Simulation summary

Ca₂Cu₃AlSi₄ in P4̄m2, No. 115
functional: r²SCAN
calculated band gap: 0.00 eV